Task: estimate the SCAN result for In$_{2}$Al$_{2}$PSb$_{3}$ [P3m1].
Answer: density of electronic states g(E) within roughly 0.2 eV on either side of the Fermi level 0.045 states/eV per atom